Calculations on Ni_Hf at the (0001) I2 stacking fault in hexagonal hafnium in P63/mmc, no. 194 with r2SCAN (remark: not checked against measurements; the reference site may not be converged; a lower structure may be missing) yield a segregation energy (on the site nearest the fault plane, negative if bound) of -0.106 eV and a segregation energy (on the lowest site near the fault, negative if bound) of -0.192 eV. With BEEF-vdW on rescaled rev-vdW-DF2 geometries, we obtain for Sb_Ti in C49-TiSi2(021) (Si termination, site depth 1.3 Å) (a < c < b setting, Sb displaced off-site) (remark: the same calculation in rev-vdW-DF2 missed its lab check on pure metals; the real surface would probably be partly covered by its own adatoms; reference state: metastable, as a structure with a displaced host atom lies over 1 eV lower) a segregation energy (from the like site 4.5 Å deep, negative if this site is favored) of -3.41 eV. Calculations on P_Si in ScSi(010) (Sc-terminated, site depth 2.1 Å) (lattice constants c < a < b) with RPBE on rescaled rev-vdW-DF2 geometries (remark: the same calculation in rev-vdW-DF2 missed its lab check on pure metals; run without spin, though it may be magnetic; reference state: run without spin, though it may be magnetic) yield a segregation energy (from the like site 5.4 Å deep, negative if this site is favored) of 0.01 eV. Calculations on nickel replacing aluminum at the fault corresponding to the peak of the [001](110) GSFE curve of cubic ruthenium aluminide in Pm-3m, no. 221 with RPBE on r²SCAN geometries (remark: not checked against measurements; the reference site may not be converged; this method finds another magnetic state; the straight path's top, though a path that relaxes sideways is lower) yield a segregation energy (on the site near the fault that is lowest in r2SCAN, but not in this method, negative if bound) of 0.002 eV. With r2SCAN, we obtain for Si on W's site at the stacking fault on (110) in WSi2 in I4/mmm (with a shift of 1/4[1-11]) (remark: not checked against measurements; a lower structure may be missing) a segregation energy (on the site nearest the fault plane, negative if bound) of -0.653 eV. With BEEF-vdW on rescaled rev-vdW-DF2 geometries, we obtain for Nb in place of one Ni atom in the top plane of the Ni-terminated δ-Ni2Si(100) surface (axes b < a < c) (remark: the same calculation in rev-vdW-DF2 missed its lab check on pure metals) a segregation energy (from the like site 4.4 Å deep, negative if this site is favored) of 0.28 eV. Calculations on La on Re's site at the I2 stacking fault on (0001) in Re in P63/mmc with RPBE on r²SCAN geometries (remark: not checked against measurements; the reference site may not be converged) yield a segregation energy (on the site nearest the fault plane, negative if bound) of -0.481 eV. With RPBE on rescaled rev-vdW-DF2 geometries, we obtain for Mo in place of one N atom 0.8 Å below the N-terminated ε-TaN(10-11) surface (Mo relaxes off the site) (remark: the same calculation in rev-vdW-DF2 missed its lab check on pure metals; reference state: metastable, as a structure with a displaced host atom lies over 1 eV lower) a segregation energy (from the like site 4.8 Å deep, negative if this site is favored) of -5.86 eV.